Calculated properties

According to PBE, As2 Ga5 P1 Sb2 (space group R3m) (P = 6 GPa) has a ΔV/V0 of -8.485 %.
At the PBE+D3(BJ) level, As1 B4 Ga2 N5 (space group P3m1) (P = 1 GPa) shows a ΔV/V0 of -2.409 %.
According to PBE, Cd2CrO4 (space group I4/mmm) (at 15 GPa) has a ΔV/V0 of -7.780 %.
At the PBEsol level, Nb1 S5 Ta1 (space group I4mm) (P = 3 GPa) shows a ΔV/V0 of -5.586 %.
According to PBE, Au1 Ni1 Si4 (space group P4/mmm) (P = 3 GPa) has a ΔV/V0 of -2.302 %.
According to PBEsol, potassium aluminum molybdate (space group P-3m1) (P = 6 GPa) has a ΔV/V0 of -11.13 %.
According to PBEsol, L10 NiFe (P = 1.5 GPa) has a ΔV/V0 of -0.740 %.
At the r2SCAN level, O9 Pb3 Sn1 Ti2 (space group P4/mmm) (P = 3 GPa) shows a ΔV/V0 of -1.559 %.
According to PBE+D3(BJ), Re1 S3 Se1 Ti1 (space group P3m1) (P = 6 GPa) has a ΔV/V0 of -8.923 %.
According to r2SCAN, La2TiRuO6 (space group P4/mmm) (at 8 GPa) has a ΔV/V0 of -3.590 %.
At the PBEsol level, chalcopyrite silver indium selenide (P = 3 GPa) shows a ΔV/V0 of -4.759 %.
According to PBE, Mn3 N1 Sn1 (space group R-3m) (P = 4 GPa) has a ΔV/V0 of -3.740 %.
According to PBEsol, As1 Br1 K2 Li2 (space group R3m) (P = 0.5 GPa) has a ΔV/V0 of -3.310 %.
According to r2SCAN, hexagonal close-packed iridium (P = 5 GPa) has a ΔV/V0 of -1.286 %.
According to PBEsol, Mn2FeTe3 (space group R-3c) (at 2 GPa) has a ΔV/V0 of -5.803 %.
According to PBE, Al2 C2 Fe3 Mo3 (space group P-4m2) (P = 2 GPa) has a ΔV/V0 of -0.925 %.
At the PBE level, Ba2 O6 Sn1 Ti1 (space group P4/mmm) (P = 4 GPa) shows a ΔV/V0 of -2.535 %.
According to PBEsol, B2 C2 In1 Na1 (space group P-3m1) (P = 1.5 GPa) has a ΔV/V0 of -1.321 %.
At the PBE level, Cu2 Nb1 (space group P6422) (P = 1.5 GPa) shows a ΔV/V0 of -0.707 %.
At the r2SCAN level, BVO4 (space group I-4) (at 4 GPa) (remark: doubtful) shows a ΔV/V0 of -16.52 %.
According to PBEsol, PdPb2 (space group I4/mcm) (at 0.5 GPa) has a ΔV/V0 of -0.576 %.
According to PBEsol, CuGaOSe (space group R3m) (at 1.5 GPa) has a ΔV/V0 of -1.612 %.
According to PBE+D3(BJ), Al1 Br1 Cu1 I3 (space group Cm) (P = 0.5 GPa) has a ΔV/V0 of -2.533 %.
According to PBEsol, NbZr3O8 (space group R-3m) (at 5 GPa) has a ΔV/V0 of -1.833 %.